Calculated properties

- bare Al(100) following iodine adsorption, 6.3 × 10¹⁴ cm⁻² I added, reaction HI(g) → I(surface) + 1/2 H2(g), periodic surface cell, 1.27 nm² in area: r²SCAN+rVV10 (remark: this method missed its lab check; a rebuilt layer, which a real surface needn't reach) mean energy of reaction for building up this coverage from zero -1.54 eV
- initially bare (110) surface of rutile SnO2 after exchanging 4.7 oxygen atoms per square nanometer for 2 bromine atoms apiece, reaction O(surface) + Br2(g) → 2 Br(surface) + 1/2 O2(g), periodic surface cell, 1.29 nm² in area: RPBE//r²SCAN+rVV10 (remark: not checked against measurements; sensitive to the slab's thickness) mean energy of reaction for building up this coverage from zero 0.97 eV
- initially bare 4H-SiC(11-20), after adsorbing 1.9 Cl per nm², reaction HCl(g) → Cl(surface) + 1/2 H2(g), 1.07 nm² cell: r²SCAN+rVV10 (remark: this method missed its lab check on metals) mean energy of reaction for building up this coverage from zero -1.51 eV
- bare Rh(100) following iodine adsorption, 0.9 × 10¹⁴ cm⁻² I added, reaction I(g) → I(surface), periodic surface cell, 1.15 nm² in area: rev-vdW-DF2//r²SCAN+rVV10 (remark: r2SCAN+rVV10 missed its lab check) mean energy of reaction for building up this coverage from zero -3.82 eV
- H-terminated Ge(111) (one H per top Ge) with 0.8 O per nm² adsorbed, reaction H2O(g) → O(surface) + H2(g), periodic surface cell, 1.25 nm² in area: RPBE//r²SCAN+rVV10 (remark: r2SCAN+rVV10 missed its lab check on metals) mean energy of reaction for building up this coverage from zero 0.10 eV
- bare W(110) following bromine adsorption, 14.2 × 10¹⁴ cm⁻² Br added, reaction Br(g) → Br(surface), periodic surface cell, 0.85 nm² in area: rev-vdW-DF2//r²SCAN+rVV10 (remark: r2SCAN+rVV10 missed its lab check; a rebuilt layer, which a real surface needn't reach) mean energy of reaction for building up this coverage from zero -2.71 eV
- bare Mo(100) following bromine adsorption, 2.5 × 10¹⁴ cm⁻² Br added, reaction Br(g) → Br(surface), periodic surface cell, 0.79 nm² in area: RPBE//r²SCAN+rVV10 (remark: r2SCAN+rVV10 missed its lab check; r2SCAN+rVV10's magnetism here may be an artefact) mean energy of reaction for building up this coverage from zero -3.67 eV
- reorganized form of the bare monoclinic ZrO2 (001) facet after removal of 2.8 O/nm² and addition of 2 F in place of each, reaction O(surface) + F2(g) → 2 F(surface) + 1/2 O2(g), periodic surface cell, 1.07 nm² in area: rev-vdW-DF2//r²SCAN+rVV10 (remark: not checked against measurements) mean energy of reaction for building up this coverage from zero -5.52 eV
- bare Nb(110) following sulfur adsorption, 9.8 × 10¹⁴ cm⁻² S added, reaction H2S(g) → S(surface) + H2(g), periodic surface cell, 0.92 nm² in area: r²SCAN+rVV10 (remark: this method missed its lab check; a rebuilt layer, which a real surface needn't reach) mean energy of reaction for building up this coverage from zero -2.92 eV
- (101) face of fluorinated anatase TiO2 (terminal F: 5.2 per nm², bridging F: 5.2 per nm²) after 2.6 O per nm² were each replaced by 2 F atoms, reaction O(surface) + 2 HF(g) → 2 F(surface) + H2O(g), periodic surface cell, 1.16 nm² in area: rev-vdW-DF2//r²SCAN+rVV10 (remark: not checked against measurements; a rebuilt layer, which a real surface needn't reach) mean energy of reaction for building up this coverage from zero -0.68 eV, average ΔE of reaction over the coverage range from 1.7 per nm² to the present coverage -0.77 eV
- bare Ag(111) following fluorine adsorption, 27.8 × 10¹⁴ cm⁻² F added, reaction F(g) → F(surface), periodic surface cell, 0.86 nm² in area: RPBE//r²SCAN+rVV10 (remark: r2SCAN+rVV10 missed its lab check; a rebuilt layer, which a real surface needn't reach) mean energy of reaction for building up this coverage from zero -2.86 eV
- (010) face of orthorhombic NiSi (Pnma, b shortest), initially bare, with nitrogen adsorbed at an areal density of 14.2 atoms nm⁻², reaction N(g) → N(surface), periodic surface cell, 1.13 nm² in area: rev-vdW-DF2//r²SCAN+rVV10 (remark: not checked against measurements; a rebuilt layer, which a real surface needn't reach; the starting surface has a lower form) mean energy of reaction for building up this coverage from zero -5.96 eV
- ZrN (100) surface, bare before adsorption, with 2.4 × 10¹⁴ O atoms/cm² adsorbed, reaction H2O(g) → O(surface) + H2(g), periodic surface cell, 0.84 nm² in area: rev-vdW-DF2//r²SCAN+rVV10 (remark: not checked against measurements; a rebuilt layer, which a real surface needn't reach) mean energy of reaction for building up this coverage from zero -0.93 eV
- initially bare Ir(100), after adsorbing 0.9 S per nm², reaction S(g) → S(surface), 1.18 nm² cell: rev-vdW-DF2//r²SCAN+rVV10 (remark: r2SCAN+rVV10 missed its lab check) mean energy of reaction for building up this coverage from zero -6.00 eV
- bare Ru(10-10) following nitrogen adsorption, 2.2 × 10¹⁴ cm⁻² N added, reaction NH3(g) → N(surface) + 3/2 H2(g), periodic surface cell, 0.92 nm² in area: rev-vdW-DF2//r²SCAN+rVV10 (remark: r2SCAN+rVV10 missed its lab check; r2SCAN+rVV10's magnetism here may be an artefact) mean energy of reaction for building up this coverage from zero 0.07 eV
- Si(111)-(2×2) with adatoms and rest atoms and 7.8 HF nm⁻² adsorbed on the initially clean surface, reaction HF(g) → HF(surface, split or whole), periodic surface cell, 1.53 nm² in area: rev-vdW-DF2//r²SCAN+rVV10 (remark: r2SCAN+rVV10 missed its lab check on metals; a rebuilt layer, which a real surface needn't reach) mean energy of reaction for building up this coverage from zero -2.08 eV, average ΔE of reaction over the coverage range from 5.9 per nm² to the present coverage -0.69 eV
- TiN (100) surface, bare before adsorption, with 2.8 × 10¹⁴ I atoms/cm² adsorbed, reaction HI(g) → I(surface) + 1/2 H2(g), periodic surface cell, 0.71 nm² in area: RPBE//r²SCAN+rVV10 (remark: not checked against measurements) mean energy of reaction for building up this coverage from zero -1.28 eV
- initially bare NiAl(110), after adsorbing 4.3 N per nm², reaction NH3(g) → N(surface) + 3/2 H2(g), 0.92 nm² cell: rev-vdW-DF2//r²SCAN+rVV10 (remark: r2SCAN+rVV10 missed its lab check; a rebuilt layer, which a real surface needn't reach) mean energy of reaction for building up this coverage from zero 0.51 eV
- initially bare HfN(100), after adsorbing 4.9 F per nm², reaction HF(g) → F(surface) + 1/2 H2(g), 0.81 nm² cell: rev-vdW-DF2//r²SCAN+rVV10 (remark: not checked against measurements; r2SCAN+rVV10's magnetism here may be an artefact) mean energy of reaction for building up this coverage from zero -2.39 eV
- H/Si0.5Ge0.5(100)-p(2×2) (buckled dimers) at 1.6 H nm⁻², from the clean surface, reaction H(g) → H(surface), periodic surface cell, 1.23 nm² in area: r²SCAN+rVV10 (remark: this method missed its lab check on metals; one random arrangement of the alloy) mean energy of reaction for building up this coverage from zero -3.13 eV
- rearranged form of amorphous SiO2 with free OH, after adsorbing 2.8 HF per nm², reaction HF(g) → HF(surface, split or whole), 1.45 nm² cell: HSE06//r²SCAN+rVV10 (remark: not checked against measurements; a rebuilt layer, which a real surface needn't reach; its edge-sharing tetrahedra may be unusually reactive; one patch of a glass that a learned potential made) average ΔE of reaction over the coverage range from 1.4 per nm² to the present coverage -1.01 eV
- AlN(10-10), with one OH on each top Al and one H on each top N, after replacing 4.3 OH per nm² by Br, reaction OH(surface) + HBr(g) → Br(surface) + H2O(g), 0.93 nm² cell: r²SCAN+rVV10 (remark: not checked against measurements; the starting surface has a lower form) mean energy of reaction for building up this coverage from zero -0.01 eV, average ΔE of reaction over the coverage range from 2.2 per nm² to the present coverage 0.13 eV
- bare Pd(111) following bromine adsorption, 7.6 × 10¹⁴ cm⁻² Br added, reaction HBr(g) → Br(surface) + 1/2 H2(g), periodic surface cell, 0.79 nm² in area: RPBE//r²SCAN+rVV10 (remark: r2SCAN+rVV10 missed its lab check; a rebuilt layer, which a real surface needn't reach; its electronic state is in doubt; r2SCAN+rVV10's magnetism here may be an artefact) mean energy of reaction for building up this coverage from zero -0.31 eV
- initially bare wurtzite ZnO(10-10), after adsorbing 6.0 H per nm², reaction 1/2 H2(g) → H(surface), 1.34 nm² cell: rev-vdW-DF2//r²SCAN+rVV10 (remark: not checked against measurements) mean energy of reaction for building up this coverage from zero -0.30 eV, average ΔE of reaction over the coverage range from 4.5 per nm² to the present coverage -0.28 eV
- HF-adsorbed β-Si3N4(0001) (rearranged, initially clean, 4.7 molecules/nm²), reaction HF(g) → HF(surface, split or whole), periodic surface cell, 1.50 nm² in area: r²SCAN+rVV10 (remark: not checked against measurements; a rebuilt layer, which a real surface needn't reach; its edge-sharing tetrahedra may be unusually reactive) mean energy of reaction for building up this coverage from zero -4.14 eV, average ΔE of reaction over the coverage range from 2.7 per nm² to the present coverage -4.11 eV
- initially bare GaN(10-10), after replacing 2 N by 3 O at 1.0 places per nm², reaction 2 N(surface) + 3/2 O2(g) → 3 O(surface) + N2(g), 0.99 nm² cell: rev-vdW-DF2//r²SCAN+rVV10 (remark: not checked against measurements) mean energy of reaction for building up this coverage from zero -8.50 eV
- initially bare WO3(001) (monoclinic phase), 1.8 O/nm² exchanged, 2 F in for every O out, reaction O(surface) + F2(g) → 2 F(surface) + 1/2 O2(g), periodic surface cell, 1.08 nm² in area: RPBE//r²SCAN+rVV10 (remark: not checked against measurements) mean energy of reaction for building up this coverage from zero -3.13 eV
- bare Co(0001) following hydrogen adsorption, 19.0 × 10¹⁴ cm⁻² H added, reaction 1/2 H2(g) → H(surface), periodic surface cell, 0.63 nm² in area: r²SCAN+rVV10 (remark: this method missed its lab check) mean energy of reaction for building up this coverage from zero -0.52 eV, average ΔE of reaction over the coverage range from 14.3 per nm² to the present coverage -0.41 eV
- initially bare hexagonal La2O3(0001), after replacing 1.7 O per nm² by 2 F each, reaction O(surface) + F2(g) → 2 F(surface) + 1/2 O2(g), 1.20 nm² cell: RPBE//r²SCAN+rVV10 (remark: not checked against measurements) mean energy of reaction for building up this coverage from zero -5.16 eV
- SrO-terminated tetragonal SrTiO3(001), initially clean, with 7.4 HBr nm⁻² adsorbed, reaction HBr(g) → HBr(surface, split or whole), periodic surface cell, 1.21 nm² in area: r²SCAN+rVV10 (remark: not checked against measurements; a rebuilt layer, which a real surface needn't reach) mean energy of reaction for building up this coverage from zero -2.04 eV, average ΔE of reaction over the coverage range from 5.0 per nm² to the present coverage -1.54 eV
- fluorinated MgO(111) surface, 13.1 bridge-bonded F per nm², carrying 1.1 adsorbed HF per nm², reaction HF(g) → HF(surface, split or whole), periodic surface cell, 0.92 nm² in area: HSE06//r²SCAN+rVV10 (remark: not checked against measurements) mean energy of reaction for building up this coverage from zero -0.08 eV
- MoS2 monolayer with an H adatom density of 2.9 nm⁻², reaction H(g) → H(surface), periodic surface cell, 1.40 nm² in area: HSE06//r²SCAN+rVV10 (remark: not checked against measurements; a rebuilt layer, which a real surface needn't reach) mean energy of reaction for building up this coverage from zero -1.18 eV